Computed values

According to r2SCAN meta-GGA, Ag4(SO4)Te (P213) has a calculated min. direct gap (incl. SOC) of 1.29 eV. According to r2SCAN+rVV10 with HSE06 band edges, a substitutional magnesium impurity at the indium site in ordered InAs0.75P0.25 (P-43m) has a (−1/0) thermodynamic transition level above the valence band edge of 0.03 eV and a (−1/0) thermodynamic transition level below the conduction band edge of 0.62 eV. At the DD-RSH-CAM level, a substitutional lithium impurity at the cadmium site in hexagonal CdTe (remark: further charges may be stable) shows a (−1/+1) thermodynamic transition level above the valence band edge of 0.12 eV and a (−1/+1) thermodynamic transition level below the conduction band edge of 1.90 eV. At the r2SCAN+rVV10 level, a statistically disordered mixed crystal of CuAl0.125Ga0.875Te2 (I-42d) shows a ΔEf of -0.3 eV per atom. According to r2SCAN meta-GGA, the beta-ZrMo2O8(001) surface (O termination above O and O, from the bulk band edges) has an ionization energy of 8.4 eV. At the r2SCAN with HSE06 band edges level, an oxygen self-interstitial in Al4CO4 (Cmc2_1) (remark: further charges may be stable) shows a (−2/0) thermodynamic transition level above the valence band edge of 3.49 eV and a (−2/0) thermodynamic transition level below the conduction band edge of 1.69 eV. At the r2SCAN with HSE06 band edges level, Li on Sr's site in Sr4Ta2O9 (P63/m) (site 4f at 1/3 2/3 0.14) (remark: further charges may be stable) shows a (−1/+1) thermodynamic transition level above the valence band edge of 1.13 eV and a (−1/+1) thermodynamic transition level below the conduction band edge of 4.76 eV. According to r2SCAN+rVV10 with HSE06 band edges, a vacant strontium site in SrIn2S4 (Fddd) (Wyckoff site 8b, x = 0.12, y = 0.12, z = 0.62, growth conditions minimizing the defect formation energy) (remark: further charges may be stable) has a formation energy at the VBM for charge state +2 of 1.04 eV, a formation energy at the VBM for charge state +1 of 2.30 eV, a formation energy at the VBM for charge state 0 of 2.52 eV and a formation energy at the VBM for charge state -2 of 4.84 eV.